At the r2SCAN+rVV10 on r2SCAN geometries level, the recoil ejection of O from the surface of bare wz-ZnO(10$\bar{1}$0) (kick 50° from the outward normal at a random open azimuth to the O atom, which has 3 O-Zn bonds to the surface and is outermost, 1.34 nm² cell at 0 K) (remark: not checked against measurements) shows a ΔE for removal of neutral O to infinity (all atoms frozen) of 6.32 eV. According to ωB97M-V//ωB97X-D3(BJ), gaseous Se(NH2)(NEt2) (name: amido(diethylamido)selenium) has a contribution of selenium 4p atomic orbitals to the molecular orbital that loses an electron on vertical ionization of 92 % and a root-mean-square radius of the orbital emptied on vertical ionisation of 1.5 angstrom. At the DFT-HSE06 level, Al vacancy decorated with 2 H atoms near the amorphous Al$_2$O$_3$/amorphous InGaZnO$_4$ interface (1.8 Å into the amorphous Al2O3 from interface 1) (remark: one site in one model; includes a wider rearrangement of the stack; not checked against measurements) shows a defect passivation energy, H$_2$ molecule reference, mid-gap Fermi level of amorphous InGaZnO$_4$ (negative = energy released) of -5.75 eV. At the rev-vdW-DF2//r2SCAN+rVV10 level, the reaction Al* + 3 F* + 2 Hdmae(g) → Al vacancy + AlF(dmae)2(g) + 2 HF(g) (dmae = 2-dimethylaminoethoxide) at a top Al atom (originally bonded to 5 F) on α-AlF$_3$(01$\bar{1}$2) at the pentacoordinated surface site (1.92 nm² cell) (remark: r2SCAN+rVV10 missed its lab check on which materials etch) shows a net reaction energy per atom removed of 3.89 eV. According to DD-PBE0 on r2SCAN geometries, an added Mg atom in a-Y$_2$O$_3$ (charge +2, mean over cells) (remark: not checked against measurements; a learned potential made the glass) has an activation barrier for moving 10 Å from the ground-state site of 3.41 eV. According to r2SCAN on r2SCAN+rVV10 geometries, a C atom (bonded to 3 H, and to Si of the surface) of intact adsorbed GaMe3 on clean β-Si$_3$N$_4$(10$\bar{1}$0) surface (coverage 0.76 per nm²) (remark: partly dissociated, with a bond stretched by over 18%; at best metastable, as a reacted form is lower) has an initial-state Bader charge of C (no core hole) of -0.69 e. According to LAK on r2SCAN geometries, a Ga atom (neighbours O at 1.82, 1.83 and 1.90 Å; H at 1.57 Å; nearest metal In at 3.19 Å; 1.57 Å from the defect) at an O vacancy holding one H (charge -1; as H on metal; the missing O was bonded to 1 In and 2 Ga; nearest metals Ga at 1.8 Å, In at 2.4 Å, Ga at 2.8 Å, In at 3.4 Å and Ga at 3.5 Å) in amorphous In-Ga-Zn oxide (In:Ga:Zn = 3:2:1) (remark: such values missed their lab check; a learned potential made the glass; it may ionize in a larger cell; metals trap two of the electrons, and in HSE06 such forms are almost never as stable as charge +1) has a ⁷¹Ga C_Q of 17.0 MHz and an EFG asymmetry parameter η of 0.61. At the r2SCAN on HSE06 geometries level, a nickel atom occupying an aluminum lattice site in AlN (charge -2, spin 1/2, about Cs symmetry, nucleus: Al with 4 N at 1.88 to 1.89 Å, 5.06 Å from the atom with the most spin) shows a ²⁷Al nuclear quadrupole coupling constant (NQCC) of -0.40 MHz and a local spin population from Voronoi analysis of 0.002 electrons. According to r2SCAN ΔSCF, the nearest metal to an H on metal at an O vacancy holding one H (charge -1; with two electrons trapped on metals) in amorphous GaZnO_x (Ga/Zn = 5/1) (remark: not checked against measurements; a learned potential made the glass; without the cell's charged background, about 0.2 eV higher per unit of positive charge) has an average Zn 2p chemical shift at 4 zinc sites from the mean zinc binding energy in the defect-free film of 0.09 eV, a Zn 2p BE shift vs. the defect-free film's Zn mean (lowest of 4 Zn sites) of -0.21 eV and a Zn 2p core-level shift (CLS) from the mean Zn 2p BE of the defect-free film, maximum across the 4 sites that are Zn of 0.20 eV. According to DFT-PBEsol, the band of the O-H stretch of hydrogen-bonded OH bonded to Si (one mode per cell) at the reacting site after the step O-HfCl3* + iPrOH → O-HfCl2(OiPr)* + HCl (earlier: HfCl4 binds at O-H and loses Cl as HCl) on α-cristobalite SiO$_2$(101) slab bearing 4.9 single silanols (≡Si-OH) per square nanometer of surface (1.6 nm² cell) (remark: not checked against measurements; another conformer than in r2SCAN+rVV10; the product may have lower forms; rough, from few k-points) has an I$_{IR}$ per cell (in-plane, x + y) of 820 km/mol. According to DD-PBE0 on HSE06 geometries, a pair made of a magnesium atom occupying a boron lattice site and a nitrogen-on-boron antisite defect in h-BN in P6$_3$/mmc (at the measured lattice, charge 0, spin 1/2, about C1 symmetry, nucleus: N with 3 N at 1.31 to 1.41 Å, part of the defect and with the most spin) has an isotropic hyperfine parameter A$_{iso}$ of ¹⁴N of 45.9 MHz, a dipolar hyperfine coupling T of ¹⁴N (A∥ = A$_{iso}$ + 2T) of 29.8 MHz, a ¹⁴N NQCC of -5.56 MHz and a local spin population from Voronoi analysis of 0.437 electrons. At the RPBE//r2SCAN+rVV10 level, the reaction PH2C(CH3)3(g) → PHC(CH3)3* + H* (dissociative adsorption; PHC(CH3)3 goes to the Ga atom and H to the As atom) at two bonded surface atoms (bare Ga and bare As) on bare GaAs(110) surface (1.35 nm² cell) (remark: r2SCAN+rVV10 missed its lab check on barriers) shows an E$_a$ from the adsorbed state of 1.40 eV, an E$_{TS}$ − E(separated reactants) of 1.17 eV and a reverse activation energy of 0.87 eV.